Formula & Symmetry & Theory & Calculated absorption edge offset above E$_g$ [eV] & Direct optical absorption onset E$_{onset}$ at 10 μm⁻¹ [eV] & Optical absorption coefficient for vertical transitions at a wavelength of 589 nm [per μm] & Photovoltaic efficiency limit of a 0.5 μm film from direct optical transitions [%] \\
\hline
USn2S4 & Pbam & r2SCAN+rVV10 shifted to the HSE06 gap & 0.04 & 2.43 & 3.7 & 27.5 \\
tetragonal Cs1 Ir1 O4 & I4$_1$/a, #88 & r2SCAN shifted to the HSE06 gap & 0.06 & 2.46 & 0.00 & 7.3 \\
RuTeSe & P21/c & r2SCAN shifted to the HSE06 gap & 0.65 & 2.10 & 10 & 15.1 \\
tetragonal Cs2 H1 K1 Te1 & P4/mmm, #123 & r2SCAN+rVV10 shifted to the HSE06 gap & 0.50 & 3.62 & 0.00 & 4.7 \\